Computed values

Task: estimate the ωB97X-D3(BJ) result for the reactant-side complex (gas-phase ligand exchange, IrCl3 + SiH2I2 → IrCl2I + SiH2ClI) (triplet).
Answer: integrated spin density on the atoms of reactant 1 1.71

Q: What does ωB97X-D3(BJ) give for the transition state of the gas-phase ligand exchange Co(EtCp)2 + AlH3 → CoH(EtCp) + AlH2(EtCp) (doublet path, step 2 of 2)?
A: The integrated spin density on the atoms of reactant 1 is 0.92.